According to N12, W_Ta (next to 12 Pd) in Ta₃Pd₇Au₂ [I4/mmm, No. 139] (on 1 of 6 sublattice sites) has a density of electronic states g(E) within roughly 0.4 eV on either side of the Fermi level of 0.575 states/eV per atom.
According to HSE06+D3(BJ), Mo₃VSe₇Te [Cm, No. 8] has a density of electronic states g(E) within roughly 0.4 eV on either side of the Fermi level of 0.292 states/eV per atom.
According to r2SCAN meta-GGA, a free-standing 2D crystal of HfTeSe₄ has a unit-cell edge length a of 3.853 Å, a cell parameter along the b axis of 6.822 Å and a vertical height h between the lowest and highest atoms of 3.179 Å.
At the optB88-vdW level, the (001) Tl₂ReCl₂Br₄ surface [C2/m, No. 12] (t_film = 5.9 Å) (remark: not the ground state) shows a magnetization M of 0.33 μB/atom.
According to HISS, the (001) PdAg₂ surface [Pnma, No. 62] (t_film = 9.1 Å) has a density of electronic states g(E) within roughly 0.2 eV on either side of the Fermi level of 0.209 states/eV per atom.
According to r2SCAN meta-GGA, Hf₃TaFe₄ [P4/mmm, No. 123] has a volume per atom of 15.1 Å³/atom.
According to rVV10, neutral V_Ag (site 6 of 7) in Ag₁₄GaSn [Amm2, No. 38] (32-atom supercell, elemental reference states) (remark: doubtful: it includes the strain energy of another functional's geometry) has a formation energy of 0.12 eV.
At the r²SCAN+SOC level, neutral V_Ag (site 1 of 4) in Ag₂Al [Cm, No. 8] (36-site supercell, μ_Al at the Al-rich limit) (remark: doubtful: it includes the strain energy of another functional's geometry) shows a formation energy of 0.73 eV.
At the HSE06 hybrid DFT level, Bi_Ba in Ruddlesden-Popper Ba₂ZrO₄ (on 1 of 10 sublattice sites) shows an energy of substitution of 5.48 eV.
At the DFT (PBEsol) level, Cl_Se (3-fold site) in RbTlCdSe₂ [C2/m, No. 12] (on 1 of 12 sublattice sites) shows a calculated largest spacing between adjacent energy levels near the Fermi level of 1.224 eV and a calculated HOMO-LUMO gap of 0.000 eV.
At the DFT (PBEsol) level, In₂Ga₄P₃As₃ [P1, No. 1] shows a volume per atom of 23.1 Å³/atom.
According to HSE06 hybrid DFT, a neutral C vacancy in CdNiC2O6 [R-3] (40-atom cell) has a calculated HOMO-LUMO gap of 0.116 eV, a total magnetic moment per cell of 10 μ_B and a maximum local spin moment of 1.772 μ_B.